{"formula": "pair of neutral Ga and Ru atoms in vacuum", "case": "pair energy minus the sum of the isolated-atom energies, lowest state found", "xc": "scalar-relativistic CCSD(T)", "remark": "not checked against measurements; less sure, as one determinant describes the pair poorly", "interaction potential at an internuclear distance of 1.2 Å [eV]": 57.67}
{"formula": "pristine (001) facet of C54-type TiSi₂", "case": "Al atom (in AlCl3; bonded to 3 Cl, and to 2 Si and 2 Ti of the surface) of reacted AlCl3 (inserted into a surface bond), adsorption density 0.64 nm⁻²", "xc": "PBEsol ΔSCF on r2SCAN+rVV10 geometries", "remark": "not checked against measurements; the thin slab distorts; the surface is metastable, as it has a lower form; other products may be lower", "aluminum 2p3/2 core-electron binding energy shift (ΔCEBE) from Al bonded to 3 Cl in gaseous AlCl₃, after addition of the work function of the surface without adsorbate [eV]": -4.26}
{"formula": "NdGaO₃ perovskite", "case": "Pnma (No. 62), unstressed, pseudo-cubic axes ordered a ≤ b ≤ c", "xc": "PBEsol on r2SCAN+rVV10 geometries", "remark": "not checked against measurements", "average a-axis dynamical effective charge of oxygen [e]": -2.42, "average Born dynamical charge of O along b [e]": -2.50, "mean Born effective charge Z*_cc of O [e]": -2.50}
{"formula": "orthorhombic Hf₀.₅Zr₀.₅O₂(100)/amorphous SiO₂ stack", "case": "O atom (bonded to 2 Hf at 2.09 to 2.10 Å and 1 Zr at 2.21 Å; 2.5 Å from the defect's centre; 5.5 Å into the orthorhombic Hf0.5Zr0.5O2 from the interface) at an O vacancy (charge +2; 3.0 Å into the orthorhombic Hf0.5Zr0.5O2 from the interface) in a stack", "xc": "HSE06", "remark": "one small model of the interface; the alloy is an ordered stand-in", "q_O (IAO, ground state) [e]": -0.82}
{"formula": "polar orthorhombic (Pca21) HfO2 with Y on 3.12% of the cation sites and Nb on 3.12% of the cation sites", "case": "stress-free, one quasi-random Hf30YNbO64 cell", "xc": "r2SCAN+rVV10", "effective CN of O": 3.4, "average bond length of O [Å]": 2.129}
{"formula": "pristine Co(0001)", "case": "reaction Ru(tmm)(CO)3 → Ru(tmm)(CO)2* + CO* (Ru(tmm)(CO)3 = tricarbonyl(trimethylenemethane)ruthenium), lateral cell area: 0.84 nm²", "xc": "rev-vdW-DF2//r2SCAN+rVV10", "remark": "r2SCAN+rVV10 missed its lab check on barriers; the adsorbed molecule has a nearly broken bond", "activation barrier from the adsorbed state [eV]": 0.27}
{"formula": "reaction Ni(iPr-dad)2* → Ni(CH3CH(CH3)NCHCHNC(CH3)CH3)(iPr-dad)* + H* on Ni/Si-terminated NiSi(111) precovered with 13.0 Si per nm²", "case": "1.54 nm² cell, iPr-dad: 1,4-diisopropyl-1,4-diazabutadiene", "xc": "rev-vdW-DF2", "remark": "this method missed its lab check on clean surfaces' barriers; the surface itself rearranges; the search may have missed a lower arrangement of the layer", "E_a,rev (from separately adsorbed products) [eV]": 2.39}
{"formula": "IrCp adsorbed on Al/Ir-terminated IrAl(110)", "xc": "rev-vdW-DF2", "Bader charge on the adsorbate (net) [e]": -0.78, "adsorbate-induced work function change, one adsorbate per 1.02 nm² [eV]": -0.88, "highest harmonic vibrational frequency of the adsorbate [1/cm]": 3163}
{"formula": "dissociative electron ionisation of an isolated SiH(NH₂)₂ molecule into SiH(NH₂)⁺, neutral NH₂ and 2 outgoing electrons", "xc": "ωB97M-V//ωB97X-D3(BJ)", "remark": "not checked against measurements", "thermochemical threshold at 0 K [eV]": 11.14}
{"formula": "gas-phase ion-pair formation e⁻ + Si(nPr) → Si⁻ + nPr⁺ (rearranged) + e⁻", "xc": "r2SCAN-D4//ωB97X-D3(BJ)", "remark": "not checked against measurements", "thermochemical threshold at 0 K [eV]": 8.38}
{"formula": "gaseous SiMe(OEt)", "case": "name: ethoxo(methyl)silicon", "xc": "B2GP-PLYP-D3(BJ)//ωB97X-D3(BJ)", "remark": "not checked against measurements; more diffuse functions might bind the anion more; the ion is at best metastable", "adiabatic electron affinity (EA_a) [eV]": 0.05, "anion VDE [eV]": 0.18}
{"formula": "SiO₂(101) (α-cristobalite, 4.9 single silanols/nm²)", "case": "reaction O-GaMe2* + NH2 → O-GaMe(CH2)* + NH3 (hydrogen abstraction by a radical; following O-H* + GaMe3 → O-GaMe2* + CH4; the grafted Ga is bonded to one O and one OH of the surface), periodic cell with a 1.63 nm² cross section", "xc": "transition-state theory on HSE06-D3(BJ)//r2SCAN+rVV10", "remark": "not checked against measurements; a lower path may exist; depends by tenths of an eV on whether the radical is hydrogen-bonded; depends on whether the radical takes a hydrogen bond", "decadic logarithm of the rate of passage over the barrier (s⁻¹ per empty site) starting from gas at 1 Torr and 100 °C": 0.9, "decadic logarithm of the rate of passage over the barrier (s⁻¹ per empty site) starting from gas at 1 Torr and 200 °C": 1.3, "decadic logarithm of the rate of passage over the barrier (s⁻¹ per empty site) starting from gas at 1 Torr and 300 °C": 1.5, "decadic logarithm of the rate of passage over the barrier (s⁻¹ per empty site) starting from gas at 1 Torr and 400 °C": 1.8, "base-10 log of the elementary-step rate constant, in s⁻¹, from the adsorbed initial state at 100 °C": 4.4, "base-10 log of the elementary-step rate constant, in s⁻¹, from the adsorbed initial state at 200 °C": 6.1}
{"formula": "gaseous MoCpH", "case": "name: (cyclopentadienyl)hydridomolybdenum", "xc": "r2SCAN-D4//ωB97X-D3(BJ)", "remark": "not checked against measurements", "anion VDE [eV]": 1.22}
{"formula": "an extra Ge atom in hydrogenated amorphous silicon nitride (SiN:H) with 20% H", "case": "charge 0, mean over cells", "xc": "r2SCAN", "remark": "not checked against measurements; the glass is a bond-switching model; a lower path may be missing; the guest binds to a flaw of the glass in some cells", "migration barrier over 10 Å from the lowest-energy site [eV]": 2.93}
{"formula": "reaction CH₂CHCH* → C₂H₂* + CH₂* on Si-terminated IrSi(011) (axes b < a < c)", "xc": "harmonic transition-state theory on RPBE//rev-vdW-DF2", "log10 k_fwd (s⁻¹) at 200 °C": -3.2, "log10 k_fwd (s⁻¹) at 300 °C": -0.4, "log10 k_fwd (s⁻¹) at 400 °C": 1.6, "log10 of the reverse rate constant in s⁻¹ at 300 °C, per site at unit coverages": 5.5}
{"formula": "gaseous MgCl(NHMe)⁻", "case": "doublet, anion of: chloro(methylamido)magnesium", "xc": "ωB97X-D3(BJ)", "Mg–Cl distance [Å]": 2.319, "Mg–N distance [Å]": 1.950, "Cl–Mg–N valence angle [deg]": 116}
{"formula": "amorphous Si₃N₄ bearing 4.3 fluorine atoms and 4.3 NH groups per square nanometer", "case": "reaction Hf(NMe2)4 → Hf(NMe2)3* + NMe2* (opening one of the surface's Si-N bonds; Hf(NMe2)4 = tetrakis(dimethylamido)hafnium), lateral cell area: 1.16 nm²", "xc": "HSE06-D3(BJ)//r2SCAN+rVV10", "remark": "r2SCAN+rVV10 missed its lab check on barriers; crowded by its periodic images; its edge-sharing tetrahedra may be unusually reactive; one patch of a glass that a learned potential made; the saddle may be that of another motion; the slab has a lower form", "activation barrier from the adsorbed state [eV]": 0.38, "energy of the transition state with respect to the separated reactants [eV]": -1.12}
{"formula": "SiH3(NMe2) adsorbed on bare monoclinic HfO2(-111)", "case": "coverage 0.76 per nm², intact", "xc": "r2SCAN+rVV10", "remark": "not checked against measurements", "adsorbate binding energy E_b (more negative = stronger binding) [eV]": -1.87}
{"formula": "an O vacancy in amorphous InGaZnO4 of low density (4.75 g/cm³)", "case": "168-atom sample no. 7", "xc": "HISS", "remark": "a learned potential made the glass; not checked against measurements", "(+2/0) charge transition level below the conduction band minimum, between the most stable site of each charge state [eV]": 0.53}
{"formula": "Ge-doped antipolar orthorhombic Pbca Hf₀.₅Zr₀.₅O₂ with 6.25% of the cation sites occupied by Ge", "case": "coherent with the (111) plane of the polar phase at -2% biaxial strain, in its own most stable orientation, one SQS supercell (Hf₁₅Zr₁₅Ge₂O₆₄)", "xc": "LDA", "remark": "not checked against measurements", "relative energy with respect to the ferroelectric Pca2_1 film [meV per formula unit]": -17.2}
{"formula": "aqueous cleavage of the B-O bond of B(OH)2-OSi(OH)3 (a cluster model of borosilicate glass) by F⁻ with NH4⁺", "case": "3 additional explicit water molecules, 1 M preassociated etchant, associative pathway", "xc": "LC-ωPBE-D3(BJ)/SMD//B3LYP-D4", "remark": "this method missed its lab check", "ΔG of the reactant complex vs. separated reactants (25 °C) [kJ/mol]": 9.5, "G(TS1) − G(separated reactants) for B–F formation at 25 °C [kJ/mol]": 40.6, "Gibbs energy of the addition intermediate at 25 °C measured from the isolated reactants [kJ/mol]": 3.9, "Gibbs energy of the B–O cleavage transition state (TS2) at 25 °C measured from the reactants at infinite separation [kJ/mol]": 66.3, "G(product complex) − G(separated reactants) at 25 °C [kJ/mol]": 8.3}
{"formula": "gaseous SiCl3I", "case": "name: trichloroiodosilane", "xc": "ωB97X-D3(BJ)", "Hirshfeld charge on Si [e]": 0.29, "q_Hirshfeld per Cl atom [e]": -0.09, "Hirshfeld charge on I [e]": -0.03}
{"formula": "Ta(HCl)NCl₄ adsorbed on the N termination of epsilon-TaN(101̄1)", "xc": "RPBE//rev-vdW-DF2", "remark": "the same calculation in rev-vdW-DF2 missed its lab check; some starts fell apart, so it may be short-lived", "energy of formation from Ta(s), HCl(g), NH₃(g) and H₂(g) [eV]": -5.34}
{"formula": "wurtzite zinc monoxide", "case": "P_O, uncharged, spin moment 1 μ_B per defect, 1e20 defects per cm³", "xc": "PBEsol (partly with r2SCAN force constants) + T-matrix and Boltzmann transport", "remark": "the same calculation in r2SCAN missed its lab check; leaves out scattering by the defect's spin or reorientation; the change in the bonds probably reaches beyond the atoms calculated; sensitive to a small gap between the defect's levels", "average phonon-defect scattering rate at 1.5 THz due to the mass difference only [ns⁻¹]": 0.047, "average phonon-defect scattering rate at 2 THz due to the mass difference only [ns⁻¹]": 0.16, "average phonon-defect scattering rate at 3 THz due to the mass difference only [ns⁻¹]": 1.1, "average phonon-defect scattering rate at 4 THz due to the mass difference only [ns⁻¹]": 0.77}
{"formula": "hafnium zirconate", "sg": "Cmmm, no. 65", "case": "Taᵢ", "xc": "r2SCAN with HSE06 band edges", "remark": "a lower state may be missing; spin-orbit coupling matters here, and is left out; less sure for a partly filled d or f shell; an unsure finite-size correction; the host's gap may be too narrow", "(5+/3+) charge transition level above the VBM [eV]": 3.19, "(5+/3+) charge transition level below the CBM [eV]": 2.10}
{"formula": "CH₂CHC on Co/Si-terminated CoSi(100) with 15.4 preadsorbed Si atoms per nm²", "case": "simulation cell of 1.17 nm² in the surface plane", "xc": "optB88-vdW//rev-vdW-DF2", "remark": "the same calculation in rev-vdW-DF2 missed its lab check on clean surfaces", "formation energy ΔE_f with respect to gaseous CH₄ and H₂ [eV]": 2.81, "change in E_ads with respect to the pristine surface (positive = less strongly bound) [eV]": -0.40}
{"formula": "CHCHCHC adsorbed on the (110) facet of Mo₃Si with Si as the terminating layer", "xc": "optB88-vdW//rev-vdW-DF2", "remark": "the same calculation in rev-vdW-DF2 missed its lab check", "formation energy ΔE_f with respect to gaseous CH₄ and H₂ [eV]": 4.36}
{"formula": "substitutional Au on the S site in freestanding 2H-WS₂ monolayer", "xc": "rev-vdW-DF2", "remark": "not checked against measurements", "formation energy when neutral (from fcc Au and α-S) [eV]": 3.69}
{"formula": "gallium(III) antimonide-I", "case": "Ge_Sb, 1×10²⁰ cm⁻³ of defects in the -1 charge state, neglecting phonon-carrier scattering", "xc": "HSE06 (partly with r2SCAN force constants) + T-matrix and Boltzmann transport", "remark": "the same calculation in r2SCAN missed its lab check on dopants that give free carriers", "lattice thermal conductivity at 300 K with defect scattering from the mass difference only [W/mK]": 36.6}
{"formula": "bare Cu(111)", "case": "reaction Hf(NMe2)4 → Hf(NMe2)3* + NMe2* (Hf(NMe2)4 = tetrakis(dimethylamido)hafnium) at a full inhibitor layer of iodoethane (bound by EtI → C2H5* + I*; 2.7 per nm²), 1.48 nm² cell", "xc": "r2SCAN+rVV10", "remark": "not checked against measurements; an unconfirmed saddle; the inhibitors move aside, over an unknown barrier", "energy of the transition state with respect to the separated reactants [eV]": 0.86, "activation barrier from the adsorbed state [eV]": 1.61}
{"formula": "gas-phase reaction Ag(tfac) → Ag + tfac", "case": "tfac: trifluoroacetylacetonato", "xc": "ωB97M-V//PBE0-D3(BJ)", "remark": "not checked against measurements", "bond dissociation enthalpy, ΔH_298 [kJ/mol]": 265.5, "ΔG_r at 298 K and 1 bar [kJ/mol]": 225, "ΔG_r at 500 K and 1 bar [kJ/mol]": 197, "ΔG_r at 700 K and 1 bar [kJ/mol]": 169}
{"formula": "4H-carborundum", "case": "(Oᵢ–C_Si) defect complex, 4H structure, charge state 0, defect point group C1", "xc": "PBEsol at r2SCAN's lattice", "O-C bond distance at the defect site [Å]": 1.410, "shortest C–C bond length at the defect [Å]": 1.554}